Computed values

r2SCAN+rVV10 predicts that Be-doped tetragonal (P42/nmc) Hf0.5Zr0.5O2 with Be on 3.12% of cation sites and compensating vacancies on 1.56% of O sites (epitaxially strained to the (001) plane of the polar phase at -2% biaxial strain, in its own lowest-energy orientation, single Zr16Hf15BeO63 SQS) (remark: not checked against measurements) has a mean optical permittivity of 4.87.